According to HSE06 at r2SCAN's lattice, La on Hf's site next to N on O's site in HfZrO4 [Pc] (polar orthorhombic phase, Hf and Zr in alternate (001) planes, charge +2, at a 4-fold site of O, C1 symmetry) has an average N–O bond length over 2 bonds to the defect N of 1.420 angstrom.